| Compound | System | Theory | Remark | Segregation energy E_seg (zero: solute substituting in bulk TiSi2, negative: bound) [eV] |
|---|---|---|---|---|
| Al substituting for Ti at the (011) twin boundary in C54 TiSi2 | substituting on the most open Ti site, one solute atom per 1.13 nm², with a the shortest axis and c the longest | r2SCAN | not checked against measurements | -0.52 |